Calculated properties

a-InGaZnO4 at a low density of 5.24 g/cm³, Zn atom (neighbours O at 1.88, 1.88 and 2.07 Å; H at 1.64 Å; nearest metal Zn at 2.78 Å; 1.64 Å from the defect) at an O vacancy holding two H (charge +1; as two H on metals; the missing O was bonded to 2 Ga and 2 Zn; nearest metals Ga at 1.8 Å, Zn at 2.1 Å, Ga at 2.7 Å, Zn at 3.0 Å and Zn at 3.6 Å) / r2SCAN meta-GGA (remark: a learned potential made the glass; the structure isn't a minimum in HSE06; the isotropic part lacks core polarization; this form is never the stable one in HSE06) / isotropic ⁶⁷Zn hyperfine coupling: -50.9 MHz / principal ⁶⁷Zn hyperfine value (smallest in size): -22.0 MHz / principal ⁶⁷Zn hyperfine value (middle in size): -55.5 MHz / principal ⁶⁷Zn hyperfine value (largest in size): -75.1 MHz
amorphous Ga-Zn oxide (Ga:Zn = 1:5), Zn atom (neighbours O at 1.89, 1.94 and 2.03 Å; nearest metal Zn at 2.83 Å; 1.94 Å from the defect) at an O vacancy (charge +1; the missing O was bonded to 1 Ga and 2 Zn; nearest metals Ga at 1.8 Å, Zn at 1.9 Å, Zn at 2.0 Å, Zn at 3.2 Å and Ga at 3.2 Å) / HSE06 on r²SCAN geometries (remark: not checked against measurements; a learned potential made the glass; the isotropic part lacks core polarization; this form is never the stable one in HSE06) / isotropic ⁶⁷Zn hyperfine coupling: 124 MHz / principal ⁶⁷Zn hyperfine value (smallest in size): 116 MHz / principal ⁶⁷Zn hyperfine value (middle in size): 119 MHz / principal ⁶⁷Zn hyperfine value (largest in size): 138 MHz